RPBE gives a (11-20)-oriented surface of rhombohedral Li₄Ag₂InBi [R3m] (film 4.6 angstroms in thickness) (remark: doubtful: it includes the strain energy of another functional's geometry) a surface energy σ of 0.58 J/m2. GGA-PBEsol gives a neutral Pd-on-Si antisite (site 1 of 2) in trigonal palladium silicide (Pd₂Si) [P31m] (calculated in a cell of 27 atoms) a mean outward NN displacement Δr around the defect of 0.148 Å and a largest host-atom relaxation distance of 0.768 Å. WC predicts that tetragonal LuNi₂Si₂ [I4/mmm] (at a (001) biaxial strain of -1%) has an electronic DOS in a window of about ±0.4 eV centered on the Fermi energy of 0.619 states/eV per atom. rev-vdW-DF2 gives the (111) surface of NiSi2 [Fm-3m] (12.4 Å film) a computed VBM–CBM gap of 0.00 eV. SevenNet-l3i5+D3(BJ) (machine-learned potential) predicts that In5GaSb6 [Cm] has a transverse sound velocity vt of the polycrystalline aggregate of 1.482 km s⁻¹ and a Debye temperature from elastic constants of 153.4 K. PBE+D3(BJ) predicts that a two-dimensional (2D) nanosheet of rhombohedral BiSbTe₃ [R3m] (2 layers thick) has a cleavage energy of 0.47 J/m2. GGA-PBEsol gives a (1 0 0)-oriented surface of orthorhombic Al₃Sb₂P [Cmc2₁] (film 12.5 angstroms in thickness) a surface energy σ of 0.62 J/m2. GGA-PBE predicts that Zr on the Sr site in trigonal SrGa₂H₂ [P-3m1] (1-in-8 replacement) has a unit-cell parameter a of 4.380 Å, a c-axis length of 4.668 Å, a mean dopant–neighbour distance over the 6 closest atoms of 2.202 Å and an atomic volume change ΔΩ/Ω0 of -3.831 %. HSE06@PBE gives a neutral O monovacancy (site 2 of 3) in monoclinic GeSi₂O₆ [C2] (calculated in a cell of 36 atoms) a computed largest gap near EF of 5.578 eV and a computed gap between the highest occupied and lowest unoccupied levels of 5.578 eV. GGA-PBEsol gives a (11-20)-oriented surface of 2H-silicon carbide (6.2-Å-thick slab passivated with hydrogen) (remark: doubtful: it includes the strain energy of another functional's geometry) an excess energy per unit surface area vs. the bulk and free H₂ molecules of -0.004 J/m2. GGA-PBE predicts that tetragonal VNbO₄ [P-42₁m] has a unit-cell parameter a of 4.723 Å, a c-axis length of 5.979 Å, a density of 5.176 g/cm³, a mean nearest-neighbour distance of 1.983 Å and a minimum interatomic distance of 1.962 Å. GGA-PBEsol gives trigonal Ti₃Ir₃GeSi₂ [P3] an electronic DOS in a window of about ±0.4 eV centered on the Fermi energy of 0.672 states/eV per atom.